At the DFT-PBEsol level, the antimony impurity atom on the (100) facet of copper in Fm-3m, cubic (surface: vicinal (9 -1 1), unreconstructed, step direction: [011], terrace width: 11.4 Å, coverage: 1 Sb per 7.6 Å of step, site: step-attached adatom) shows a vertical position with respect to the bulk-terminated step edge (positive upward) of 0.15 Å, a lateral offset from the unrelaxed step edge toward the lower terrace of 2.54 Å and a closest Sb-Cu contact of 2.61 Å.